Computed values

## Ti4MoCu3 (P4mm)
LDA results
electronic DOS in a window of about ±0.2 eV centered on the Fermi energy: 0.889 states/eV per atom

## orthorhombic InScY₂N₄ (Cmmm)
r2SCAN results
V/N: 13.4 Å^3/atom

## Sn2TiS6 (C2/m)
rVV10 results
minimum optical phonon frequency ω_min at the Γ point (imaginary modes negative): -131.6 cm-1

## trigonal In₂Cu₂Co (P3m1), at 8 GPa
r2SCAN results
remark: doubtful
largest single-site spin moment (m_max): 1.432 μ_B

## tetragonal BiAgF₄ (P4/mmm)
PET-OMAD-S (machine-learned potential) results
incompressibility: 78 GPa

## rhombohedral MoVF₆ (R-3), +0.75% uniaxial strain along [11-20]
PBEsol results
remark: without LO-TO splitting
top zone-centre optical mode: 503 cm-1

## orthorhombic PdCs₂Se₂ (Immm)
r2SCAN results
formation energy from the elements: -1.06 eV/atom

## orthorhombic AgNCO (Cmcm), -1% biaxial strain in the (100) plane
GLLB-SC results
calculated minimum direct band gap: 3.831 eV

## YAgZrS4 (Imma)
PBEsol results
V/N: 22.7 Å^3/atom

## hexagonal Rh₂Ta (P6₃/mmc)
optPBE-vdW results
electronic DOS in a window of about ±0.2 eV centered on the Fermi energy: 0.902 states/eV per atom

## tetragonal Cd₂Ru (P4/mmm)
HSE06 results
incompressibility: 90 GPa

## BaP2O6 (P-31m)
PBEsol results
remark: without LO-TO splitting
top zone-centre optical mode: 892 cm-1